Computed values

## RbAcMo2O8 in I-4
r²SCAN results
net magnetic moment μ: 0.0 μ_B/atom

## Nb3Te4 in P63/m
r²SCAN results
net magnetic moment μ: 0.0 μ_B/atom

## TlPSe2S in Cmmm
r²SCAN+rVV10 results
net magnetic moment μ: 0.0 μ_B/atom

## NaPbP in P63mc
r²SCAN results
net magnetic moment μ: 0.0 μ_B/atom

## La7Lu in P-6m2
r²SCAN+rVV10 results
net magnetic moment μ: 0.0 μ_B/atom

## Er3CuSiS7 in P63
r²SCAN results
remark: 4f moments left out
net magnetic moment μ: 0.0 μ_B/atom

## AgNbCl6 in R3
r²SCAN+rVV10 results
net magnetic moment μ: 0.0 μ_B/atom

## HfTiMo in P3m1
r²SCAN results
net magnetic moment μ: 0.0 μ_B/atom

## LaNi2Ge in R-3m
r²SCAN results
net magnetic moment μ: 0.0 μ_B/atom

## NaIrSnH6 in F-43m
r²SCAN results
net magnetic moment μ: 0.0 μ_B/atom

## PtBr2 in R-3
r²SCAN+rVV10 results
net magnetic moment μ: 0.0 μ_B/atom

## Ca2Ga2I in P63/mmc
r²SCAN+rVV10 results
net magnetic moment μ: 0.0 μ_B/atom